First-principles data

When Fe2CoGe (F-43m) (+1% biaxial strain in the (110) plane) is calculated with r2SCAN, the DOS within ~0.2 eV of E$_F$ is 0.703 states/eV per atom, the ⟨v$_F$⟩ is 3.576 10⁵ m/s, the spin polarization near the Fermi level is -42.78 %, the maximum local spin moment is 2.830 Bohr magnetons, the ΔE vs. the undeformed cell is 3.017 meV per atom and the average in-plane stress (tensile positive) is 3.536 GPa.
When Hf2VS2Se4 (P-3m1) (-1.6% uniaxial strain along [0001]) is calculated with r2SCAN+D3(BJ)+SOC, the DOS within ~0.2 eV of E$_F$ is 0.249 states/eV per atom, the maximum local spin moment is 1.455 Bohr magnetons and the highest atom-resolved orbital moment m$_L$ in absolute value is 0.035 Bohr magnetons.
We ran AM05 on Sr$_3$Ga$_2$As$_4$ (#12) and found that its DOS within ~0.2 eV of E$_F$ is 0.081 states/eV per atom.
When A15 Ti$_3$Ir is calculated with r2SCAN+D3(BJ)-ATM, the DOS within ~0.2 eV of E$_F$ is 1.238 states/eV per atom.